- reaction 5 TiI4(g) + 29/3 SiH3CH3(g) → Ti5Si3(s) + 20/3 SiI3CH3(g) + 13 H2(g) + 3 CH4(g): ωB97M-V with measured sublimation enthalpies and rev-vdW-DF2's formation energy of the solid (remark: this method missed its lab check) ΔH_rxn(298 K) -6.00 eV